DFT results

Within r2SCAN with HSE06's shift, amorphous Te₄₂Ge₂₉Si₂₁Ga₈ (remark: a learned potential made the glass) is found to have a RI at 1550 nm of 4.008. amorphous Ge₃₆Se₃₅Te₂₉ was studied in r2SCAN with HSE06's shift (remark: a learned potential made the glass), where its RI at 1550 nm equals 3.388.